DFT-PBEsol run on orthorhombic Ba3N (space group Cmme, orthorhombic) finished: formation energy from the elements = -0.3 eV per atom
TASK run on CdNiO2 (space group Pmmm), on the lattice of MgNiO2 finished: net magnetic moment μ = 0.0 μ_B/atom
MS0 run on rhombohedral AlTi2ScO6 (space group R3, rhombohedral) finished: net magnetic moment μ = 0.2 μ_B/atom
PET-OMAD-S (machine-learned potential) run on KNaAl2Ge2 (space group P4mm), at 6 GPa finished: frequency of the lowest Γ-point optical mode (negative values denote imaginary frequencies) = 100.5 cm^-1
DFT-HSE06 run on U3Si (space group I4/mmm), started as Fmmm finished: electronic DOS in a window of about ±0.2 eV centered on the Fermi energy = 1.111 states/eV per atom
LAK run on B19 PtNb, +3.6% shear strain between [010] and [001] finished: electronic DOS in a window of about ±0.2 eV centered on the Fermi energy = 0.830 states/eV per atom, average Fermi velocity = 4.154 10⁵ m/s
DFT-r2SCAN run on orthorhombic Nb2TiZr3Ge4 (space group Amm2, orthorhombic), +4.5% shear strain between [001] and [010] finished: mean NN distance = 2.629 angstrom, minimum first-shell coordination distance d_min of Zr = 2.708 angstrom, maximum first-shell Zr–neighbour separation r_max = 2.878 angstrom
GFN1-xTB (tight binding) run on monoclinic Mo2SSe3 (space group Cm, monoclinic) (remark: doubtful: it relaxed to a cell whose proportions differ from the given one's by over 8%) finished: atomic volume = 20 Å3/atom
DFT-HSE06 run on tetragonal NiRu8 (space group I4/mmm, tetragonal) finished: theoretical electronic band gap = 0.0 eV
DFT-r2SCAN run on Al5BN5P (space group Cm) (remark: doubtful) finished: hole effective mass (harmonic mean over directions) = 0.361 mₑ
DFT-PBEsol run on FrCrS2 (space group R-3m), spins up-up-down-down finished: largest local magnetic moment (spin contribution) = 2.640 μ_B, total energy with respect to the solution started from parallel spins = 64.43 meV per Cr atom
DFT-HSE06 run on cubic Os2Sc (space group Fd-3m, cubic) finished: bulk modulus B = 258 GPa
DFT-PBEsol run on monoclinic Ga6InAs4Sb3 (space group Cm, monoclinic) finished: atomic volume = 26 Å3/atom
DFT-r2SCAN run on monoclinic Ni3Al3Co2 (space group Pm, monoclinic), on the lattice of Co2Pd3Ni3 finished: net magnetic moment μ = 0.5 μ_B/atom
DFT-PBEsol run on hexagonal Ga2Cr (space group P6/mmm, hexagonal) (remark: without LO-TO splitting) finished: top zone-centre optical mode = 250 cm^-1
DFT (LDA) run on monoclinic Hg3MgSr2 (space group Cm, monoclinic) finished: formation energy from the elements = -0.6 eV per atom